With r2SCAN meta-GGA, we obtain for N at the bcc Mo Σ11 (332)[1-10] symmetric tilt boundary (minimum-energy interstitial configuration, one solute per 0.93 nm²) (remark: this method missed its lab check) an energy change on moving the solute from an interstitial site in bulk Mo to the segregation site of -2.26 eV.
Calculations on C at the Mo(001)/TiN(001) coincidence interface (solute coverage 1 atom per 0.79 nm², 8:9 coincidence cell, 45° rotation, TiN strained -0.7% and -0.7%) with DFT (PBEsol) (remark: not checked against measurements; an idealized interface, with no sites tried inside the TiN) yield an energy change on moving the solute from an interstitial site in bulk Mo to the most stable segregation site of -2.29 eV.